Simulation summary

MgZn7Se8 in F-43m, no. 216, P_Zn center, ordered alloy, 24g site, CN = 4 (Se), mean bond 2.46 Å; r2SCAN meta-GGA; distance from the P atom to its nearest neighbour, Se (charge +3): 2.26 Å; displacement of the P atom from the lattice site (charge +3): 0.02 Å; distance from the P atom to its nearest neighbour, Se (charge +2): 2.37 Å; displacement of the P atom from the lattice site (charge +2): 0.01 Å; distance from the P atom to its nearest neighbour, Se (charge +1): 2.46 Å; displacement of the P atom from the lattice site (charge +1): 0.06 Å